Simulation summary

Compound; Symmetry; Case; Method; Remark; Result
(101) face of alpha-cristobalite SiO₂ carrying 4.9 hydroxyls per square nanometre as single silanols; -; "C atom (in C2H7NSSb; bonded to 3 H and N; one of 2 alike) of the adsorbed product of the step O-Sb(NMe2)2* + H2S → O-Sb(NMe2)(SH)* + HNMe2 (earlier: Sb(NMe2)3 binds at O-H and loses NMe2 as HNMe2), coverage 0.61 per nm²"; PBEsol ΔSCF on r²SCAN+rVV10 geometries; "not checked against measurements; the product may have lower forms; less sure, as electrons probably drifted into a level that the hole pulls down"; core-level C 1s binding-energy shift (relative to C bonded to 3 H and N in gaseous Sb(NMe2)3) 0.54 eV
cobalt monosilicide; P2₁3; suspended (111)-oriented film, 0.76 nm in thickness,, 12 atomic layers, unlike faces with the top one Co-terminated and cut 0.71 Å above the next Si layer, with 3 N atoms/nm² adsorbed in an ordered layer on the top face, 300 K, current along [10-1]; RPBE on rescaled r²SCAN geometries; "not checked against measurements; functionals differ widely on its moments"; "width-normalised ballistic conductance for a chemical potential shift of -0.2 eV 1.56 G₀/nm; width-normalised ballistic conductance for a chemical potential shift of -0.1 eV 2.01 G₀/nm; width-normalised ballistic conductance for a chemical potential shift of +0.1 eV 2.67 G₀/nm; width-normalised ballistic conductance for a chemical potential shift of +0.2 eV 2.13 G₀/nm"
β-ZrF4(100) with one added ZrF4 unit; -; added Zr atom (originally bonded to 6 F) carrying 2 CH3COO (the surface has 2 F fewer), 1.54 nm² cell; r²SCAN+rVV10; -; "Bader charge on Zr 2.84 e; total ligand charge by Bader partitioning -1.23 e; Δz of the Zr atom (positive outward) 0.20 Å; shortest Zr–surface bond length 2.12 Å; CN of Zr to the surface (remaining bonds, excluding ligands) 3"
Be segregated at the Σ3 (111)[1-10] symmetric tilt grain boundary in fcc Cu; -; one solute atom per 0.66 nm²; PBEsol; only its sign in r2SCAN was checked against measurements; change in Griffith work of interfacial separation per solute atom (Rice-Wang, negative if embrittling), solute kept at the site where cleavage finds it 0.12 eV